Computed values

crystal; space group; case; method; remark; surface energy per unit area [J m⁻²]
MnAl6Si2(10-10) surface; P-62m, no. 189; 11.8-Å-thick slab; LDA; doubtful: it includes the strain energy of another functional's geometry; 1.10